1. Al₆PAs₅ (P-4m2): M06-2X calculated energy gap 4.02 eV
2. Li₂HgSiS₃Te (Cm): PBEsol CBM effective mass 0.21 m₀